r2SCAN predicts that rhombohedral CuGePSe (R3m, No. 160) has a Cu 3d projected DOS at the Fermi level (states/eV per Cu atom) of 0.098, a Ge 4s projected DOS at the Fermi level (states/eV per Ge atom) of 0.055, a Ge 4p projected DOS at the Fermi level (states/eV per Ge atom) of 0.038, a P 3p projected DOS at the Fermi level (states/eV per P atom) of 0.082 and a Se 4p projected DOS at the Fermi level (states/eV per Se atom) of 0.15.

r2SCAN predicts that orthorhombic Hf₃Ga₄ (Cmcm, No. 63) has a Hf 5d projected DOS at the Fermi level (states/eV per Hf atom) of 0.74, a Ga 4s projected DOS at the Fermi level (states/eV per Ga atom) of 0.017 and a Ga 4p projected DOS at the Fermi level (states/eV per Ga atom) of 0.15.

r2SCAN predicts that MgPd3Al9 (C2/m) has a Pd 4d projected DOS at the Fermi level (states/eV per Pd atom) of 0.13 and an Al 3p projected DOS at the Fermi level (states/eV per Al atom) of 0.19.

r2SCAN gives orthorhombic FeRu₅Ga₆ (Immm, No. 71) a Fe 3d projected DOS at the Fermi level (states/eV per Fe atom) of 0.34, a Ru 4d projected DOS at the Fermi level (states/eV per Ru atom) of 0.45, a Ga 4s projected DOS at the Fermi level (states/eV per Ga atom) of 0.008 and a Ga 4p projected DOS at the Fermi level (states/eV per Ga atom) of 0.094.